DFT results

compound & system & functional & E⊥(O) at t = 4.94 fs [eV] & E⊥(O) at t = 10.41 fs [eV] & E⊥(O) at t = 15.8 fs [eV] & E⊥(O) at t = 23.86 fs [eV] & E⊥(O) at t = 33.86 fs [eV] & E⊥(O) at t = 43.33 fs [eV] \\
\hline
bare bixbyite Y2O3(111) & recoil ejection of O from the surface, kick along the outward normal to the O atom, which has 3 O-Y bonds to the surface and is outermost, 1.94 nm² cell at 0 K, one trajectory after a recoil of 10.19 eV & r²SCAN molecular dynamics & 9.10 & 6.68 & 4.57 & 2.83 & 1.98 & 1.64 \\